DFT results

Calculations on BeZnSe2 [P-4m2] (-2% uniaxial strain along [001]) with PBEsol yield a mean atomic volume of 19.4 Å³ per atom.